Crystal	Symmetry	Case	Method	Remark	Result
orthorhombic LaZr₂F₁₁	Ibam	-	r2SCAN meta-GGA	-	αe 10.2; Fröhlich coupling constant α for holes 13.9; effective longitudinal optical phonon frequency 57 meV
ThFeAsN	P4/nmm	-	r2SCAN meta-GGA	-	distance to the convex hull 0.0 meV per atom; cohesive energy 5.82 eV/atom; mass density 8.63 g/cm^3; ΔEf with SOC -1.250 eV/atom
half-Heusler LiGaSi	-	T/K = 300	r2SCAN meta-GGA	-	lattice thermal conductivity κL 11 W/(m K); lattice thermal conductivity κ_pure of isotopically pure material 12 W/(m K); phonon thermal conductivity for a grain size of 100 nm 6.4 W/(m K); lattice thermal diffusivity 5.2 mm²/s; volumetric heat capacity at constant volume 2.19 MJ/(m³ K); heat-capacity-weighted anharmonic linewidth-to-frequency ratio in percent 1.4
monoclinic RbNaTiO₃	C2/c	T/K = 300	r2SCAN meta-GGA	-	a-axis phonon thermal conductivity κph 3.3 W/(m K); b-axis lattice thermal conductivity 2.9 W/(m K); lattice thermal conductivity along the c axis 7.1 W/(m K)
tetragonal CuAlGeTe₄	I4̄	-	r2SCAN + spin-orbit coupling	The undoped crystal's own electrons and holes change the coefficient by 10 μV/K or more up to 10¹⁸ per cm³ at 300 K, up to 10¹⁹ at 600 K and up to 10²⁰ at 900 K, and the second set's often at heavier doping and lower temperature too. Those values hang on the gap, and on giving electrons and holes the same relaxation time. r2SCAN usually makes a gap too narrow. HSE06 gives these bands a gap of 0.56 eV	σa/τ (undoped, 300 K) 0.037 ×10¹⁸ per Ω m s; σa/τ (undoped, 600 K) 0.47 ×10¹⁸ per Ω m s; σa/τ (undoped, 900 K) 1.6 ×10¹⁸ per Ω m s; undoped electrical conductivity over relaxation time along the c axis at 300 K 0.033 ×10¹⁸ per Ω m s; undoped electrical conductivity over relaxation time along the c axis at 600 K 0.51 ×10¹⁸ per Ω m s; undoped electrical conductivity over relaxation time along the c axis at 900 K 1.7 ×10¹⁸ per Ω m s
triclinic BiMnO(AsO₄)	P1̄	T/K = 600	r2SCAN+U	-	lattice thermal conductivity κL 1.7 W/(m K); lattice thermal conductivity κ_pure of isotopically pure material 1.7 W/(m K); phonon thermal conductivity for a grain size of 100 nm 1.4 W/(m K); lattice thermal diffusivity 0.60 mm²/s; volumetric heat capacity at constant volume 2.75 MJ/(m³ K); heat-capacity-weighted anharmonic linewidth-to-frequency ratio in percent 5.9
hexagonal Ba₃YIr₂O₉	P6₃/mmc	-	r2SCAN meta-GGA	-	u_rms,∥c(O, 298 K) 0.092 Å; rms vibrational amplitude of oxygen in a direction perpendicular to c at 298 K 0.096 Å
rhombohedral Sc₃CrO₆	R3̄	T/K = 600	r2SCAN+U	-	median MFP of heat-carrying phonons 25 nm; κ-weighted median phonon speed 4.4 km/s; median phonon lifetime (heat-carrying modes) 5.5 ps
Te2SO7	Pmn21	electrons	HSE06 + spin-orbit coupling	-	absolute Seebeck coefficient S(T = 300 K) at doping level N = 1e+18 cm⁻³ -651 μV K⁻¹; absolute Seebeck coefficient S(T = 300 K) at doping level N = 1e+19 cm⁻³ -453 μV K⁻¹; absolute Seebeck coefficient S(T = 300 K) at doping level N = 1e+20 cm⁻³ -262 μV K⁻¹; absolute Seebeck coefficient S(T = 300 K) at doping level N = 1e+21 cm⁻³ -99 μV K⁻¹
SnB4S7	Pmn21	-	r2SCAN meta-GGA	-	square root of the a-axis mean-square displacement of Sn at 298 K 0.103 Å; b-axis RMS displacement of Sn at 298 K 0.106 Å; u_rms,∥c(Sn, 298 K) 0.114 Å; square root of the a-axis mean-square displacement of B at 298 K 0.078 Å; b-axis RMS displacement of B at 298 K 0.076 Å; u_rms,∥c(B, 298 K) 0.078 Å
monoclinic ZnRuO₄	P2/c	-	HSE06 hybrid DFT	-	high-frequency dielectric constant ε∞ 8.89; RI 2.98; Δn 0.529; reflectance in the transparent region below the gap 0.248; electronic polarisability 11.0 Å³ per formula unit
CuAlSnS4	Imma	-	r2SCAN meta-GGA	-	vibrational free energy at 50 K 42 meV per atom; vibrational free energy at 100 K 40 meV per atom; vibrational free energy at 200 K 26 meV per atom; vibrational free energy at 298 K 3 meV per atom; vibrational free energy at 600 K -109 meV per atom; vibrational free energy at 1000 K -316 meV per atom
Li6WN4	P42/nmc	-	r2SCAN meta-GGA	-	high-frequency dielectric constant ε∞ 4.46; ionic dielectric constant ε_ion 4.69; RI 2.11; Δn 0.145; reflectance in the transparent region below the gap 0.128; electronic polarisability 13.8 Å³ per formula unit
orthorhombic Bi₃AsS₆	Cmc2₁	hole carriers	HSE06 + spin-orbit coupling	-	absolute Seebeck coefficient S(T = 900 K) at doping level N = 1e+18 cm⁻³ 729 μV K⁻¹; absolute Seebeck coefficient S(T = 900 K) at doping level N = 1e+19 cm⁻³ 553 μV K⁻¹; absolute Seebeck coefficient S(T = 900 K) at doping level N = 1e+20 cm⁻³ 355 μV K⁻¹; absolute Seebeck coefficient S(T = 900 K) at doping level N = 1e+21 cm⁻³ 156 μV K⁻¹
rhombohedral Bi₃In₃S₈	R3̄m	-	HSE06 + spin-orbit coupling	-	undoped a-axis Seebeck coefficient at 300 K -5 μV K⁻¹; undoped a-axis Seebeck coefficient at 600 K -7 μV K⁻¹; undoped a-axis Seebeck coefficient at 900 K -9 μV K⁻¹; Seebeck tensor component Scc at 300 K without doping -3 μV K⁻¹; Seebeck tensor component Scc at 600 K without doping -6 μV K⁻¹; Seebeck tensor component Scc at 900 K without doping -8 μV K⁻¹
triclinic V₂OF₅	P1	-	r2SCAN+U and HSE06	-	max. thickness-shear k² 2.3 %; highest transverse thin-film piezoelectric coefficient e31,f 0.37 C/m²; largest energy harvesting figure of merit e31,f²/ε 2.2 GPa
CuSnF6	C2/c	at 300 K	r2SCAN meta-GGA	-	cutoff frequency for 50% of the phonon heat transport in 100 nm grains 62 1/cm; cutoff frequency for 90% of the phonon heat transport in 100 nm grains 204 1/cm
cubic ordered AlSb₀.₁₂₅As₀.₈₇₅	F4̄3m	T/K = 600	r2SCAN meta-GGA	-	frequency below which phonons contribute 50% of κL 60 1/cm; frequency below which phonons contribute 90% of κL 116 1/cm
orthorhombic LiO₃	Imm2	-	r2SCAN and HSE06	-	strongest infrared line wavenumber 933 1/cm; intensity of the strongest infrared line 429 km/mol; total IR intensity 1218 km/mol; highest polar longitudinal optical phonon frequency 1116 1/cm
ThSe	Fm-3m	-	r2SCAN+rVV10	-	first-neighbor distance r(Th–Se) 2.96 Å
Ca2MgIrO6	P21/c	-	r2SCAN and HSE06	-	highest polar longitudinal optical phonon frequency 762 1/cm
rhombohedral Al₈C₃N₄	R3̄m	-	r2SCAN meta-GGA	-	orientation-averaged linear expansion coefficient α(300 K) 4.3 ppm/°C; mean CLTE, 300 K to 1000 K 6.2 ppm/°C; full-QHA average linear expansion coefficient α at 300 K 4.4 ppm/°C; thermodynamic Gruneisen parameter (300 K) 0.95; thermal pressure slope αV·KT at 300 K 2.3 MPa/K; zero-point volume expansion 0.85 % of volume
orthorhombic KAgNpS₃	Cmcm	-	r2SCAN and HSE06	-	highest polar longitudinal optical phonon frequency 293 1/cm
cubic perovskite CsSnCl₃	-	electron carriers	r2SCAN + spin-orbit coupling	The undoped crystal's own electrons and holes change the coefficient by 10 μV/K or more up to 10¹⁸ per cm³ at 900 K, and the second set's often at heavier doping and lower temperature too. Those values hang on the gap, and on giving electrons and holes the same relaxation time. r2SCAN usually makes a gap too narrow. HSE06 gives these bands a gap of 0.81 eV	absolute Seebeck coefficient S(T = 900 K) at doping level N = 1e+18 cm⁻³ -271 μV K⁻¹; absolute Seebeck coefficient S(T = 900 K) at doping level N = 1e+19 cm⁻³ -295 μV K⁻¹; absolute Seebeck coefficient S(T = 900 K) at doping level N = 1e+20 cm⁻³ -160 μV K⁻¹